DFT results

Calculations on MgCaSrBaSi2O8 [P3m1, #156] with PBE0@PBE yield a calculated band gap of 7.21 eV.